Computed values

(100)-oriented Hg3Cd2Se2Te3 surface (Imm2, orthorhombic), 6.8 Å film by PBE -> E_vac − E_VBM 4.95 eV
(11-20)-oriented Hg2SeTe surface (P3m1, trigonal), 6.9 Å film by HSE06 -> E_vac − E_VBM 5.86 eV
(11-20)-oriented Ca3SSe2 surface (P-6m2, hexagonal), 10.2 Å film by PBE -> E_vac − E_VBM 4.62 eV
Sb4SSe2Te3, neutral Te-on-Se antisite (6-fold site) in a sheet, 20-atom cell by HSE06@PBE (remark: doubtful) -> E_vac − E_VBM 4.89 eV
(110)-oriented NaKSe surface (F-43m, cubic), 12.9 Å film by HSE06@PBE -> E_vac − E_VBM 4.62 eV
(11-20)-oriented AlIn2P2As surface (P3m1, trigonal), 6.1 Å film by HSEsol -> E_vac − E_VBM 5.74 eV
(11-20)-oriented AlGa3P2As2 surface (R3m, rhombohedral), 5.9 Å film by PBEsol -> E_vac − E_VBM 5.29 eV
Ga2AlPAs2 (Imm2), (010) surface, 4.0 Å film by PBEsol -> E_vac − E_VBM 5.39 eV